Calculated properties

PBEsol+DMFT run on MnRhSb (F-43m) finished: largest long-lived d-shell local moment in the paramagnetic state = 3.695 μB, largest instantaneous d-electron local moment = 3.836 μB
PBEsol+DMFT run on FeNNi2Pd (P4/mmm), P incorporated on the N sublattice (PN), 1/6 substitution finished: largest long-lived d-shell local moment in the paramagnetic state = 2.569 μB, largest instantaneous d-electron local moment = 2.792 μB
PBEsol+DMFT run on CoNi6Pt5 (Immm) finished: largest long-lived d-shell local moment in the paramagnetic state = 1.605 μB, largest instantaneous d-electron local moment = 1.898 μB, quasiparticle mass enhancement factor m*/mb = 2.527
PBEsol+DMFT run on ThCr2Si2-type Fe2Ge2Tb (100) surface (I4/mmm), film 5.9 angstroms in thickness finished: largest long-lived d-shell local moment in the paramagnetic state = 1.430 μB, largest instantaneous d-electron local moment = 2.098 μB, quasiparticle mass enhancement factor m*/mb = 3.235
PBEsol+DMFT run on VMo2NbSe8 (P-6m2), P substituting for Se (site 4 of 4), 1 in 24 finished: largest long-lived d-shell local moment in the paramagnetic state = 0.639 μB, largest instantaneous d-electron local moment = 1.902 μB
PBEsol+DMFT run on MgMnZn6 (010) surface (Amm2), film 12.4 angstroms in thickness finished: largest long-lived d-shell local moment in the paramagnetic state = 2.531 μB, largest instantaneous d-electron local moment = 2.885 μB
PBEsol+DMFT run on AlGa4Pd (I4/mcm), neutral Ga on the Pd site (GaPd), 24-site supercell finished: largest long-lived d-shell local moment in the paramagnetic state = 0.000 μB, largest instantaneous d-electron local moment = 0.777 μB
PBEsol+DMFT run on VPt4SSe9 (P3m1) finished: largest long-lived d-shell local moment in the paramagnetic state = 1.673 μB, largest instantaneous d-electron local moment = 2.256 μB
PBEsol+DMFT run on FeGeSc (100) surface (I4/mmm), film 7.8 angstroms in thickness finished: largest long-lived d-shell local moment in the paramagnetic state = 1.440 μB, largest instantaneous d-electron local moment = 2.082 μB, quasiparticle mass enhancement factor m*/mb = 2.040
PBEsol+DMFT run on CoFe14Pt (Pm-3m), neutral vacancy on the Fe sublattice (VFe) (site 1 of 3), 32-site supercell finished: largest long-lived d-shell local moment in the paramagnetic state = 2.275 μB, largest instantaneous d-electron local moment = 2.624 μB
PBEsol+DMFT run on AlFe8 (I4/mmm), neutral Al on the Fe site (AlFe) (next to 2 Al and 12 Fe), 27-site supercell finished: largest long-lived d-shell local moment in the paramagnetic state = 2.125 μB, largest instantaneous d-electron local moment = 2.510 μB
PBEsol+DMFT run on Co2Ni8Pt (100) surface (C2/m), film 12.3 angstroms in thickness finished: largest long-lived d-shell local moment in the paramagnetic state = 1.824 μB, largest instantaneous d-electron local moment = 1.956 μB
PBEsol+DMFT run on post-perovskite CaO3Rh finished: largest long-lived d-shell local moment in the paramagnetic state = 0.514 μB, largest instantaneous d-electron local moment = 1.390 μB, quasiparticle mass enhancement factor m*/mb = 1.636
PBEsol+DMFT run on tetragonal iron disilicide finished: largest long-lived d-shell local moment in the paramagnetic state = 0.189 μB, largest instantaneous d-electron local moment = 1.572 μB
PBEsol+DMFT run on Ga5Mn2 (100) surface (P4/mbm), film 8.7 angstroms in thickness finished: largest long-lived d-shell local moment in the paramagnetic state = 3.416 μB, largest instantaneous d-electron local moment = 3.581 μB
PBEsol+DMFT run on FeGaHfIr (F-43m) finished: largest long-lived d-shell local moment in the paramagnetic state = 0.181 μB, largest instantaneous d-electron local moment = 1.675 μB, quasiparticle mass enhancement factor m*/mb = 1.417
PBEsol+DMFT run on Al3CoCuNi (P4mm), Au incorporated on the Ni sublattice (AuNi), 1/4 substitution finished: largest long-lived d-shell local moment in the paramagnetic state = 0.327 μB, largest instantaneous d-electron local moment = 1.359 μB
PBEsol+DMFT run on NNi2Si2Sr (I4/mmm) finished: largest long-lived d-shell local moment in the paramagnetic state = 0.049 μB, largest instantaneous d-electron local moment = 0.974 μB, quasiparticle mass enhancement factor m*/mb = 1.163
PBEsol+DMFT run on AsCoNdO (P4/nmm) finished: largest long-lived d-shell local moment in the paramagnetic state = 0.308 μB, largest instantaneous d-electron local moment = 1.439 μB, quasiparticle mass enhancement factor m*/mb = 1.562
PBEsol+DMFT run on GeMn2 (I4/mmm) finished: largest long-lived d-shell local moment in the paramagnetic state = 3.400 μB, largest instantaneous d-electron local moment = 3.582 μB
PBEsol+DMFT run on AlFeMnV (F-43m), Sn incorporated on the Al sublattice (Sn_Al), 1/8 substitution finished: largest long-lived d-shell local moment in the paramagnetic state = 0.589 μB, largest instantaneous d-electron local moment = 1.980 μB
PBEsol+DMFT run on MgMnAu14 (P4/mmm) finished: largest long-lived d-shell local moment in the paramagnetic state = 3.983 μB, largest instantaneous d-electron local moment = 4.055 μB
PBEsol+DMFT run on palladium, substitutional Ta atom (TaPd), 6.25% Ta-doped finished: largest long-lived d-shell local moment in the paramagnetic state = 0.066 μB, largest instantaneous d-electron local moment = 0.705 μB
PBEsol+DMFT run on Ba2GaPdRh (100) surface (P4/nmm), film 8.9 angstroms in thickness finished: largest long-lived d-shell local moment in the paramagnetic state = 0.045 μB, largest instantaneous d-electron local moment = 1.125 μB, quasiparticle mass enhancement factor m*/mb = 1.023